Computed values

With r2SCAN meta-GGA, we obtain for missing O atom with H added, near the boundary of amorphous SiO2 on amorphous InGaZnO4 (depth in a-InGaZnO4 = 3.1 Å, relative to interface 2) (remark: one site in one model; not checked against measurements) an Eb(H) referenced to H interstitial 6.0 Å inside a-InGaZnO4, bound > 0, EF = EC of a-InGaZnO4 of -0.09 eV.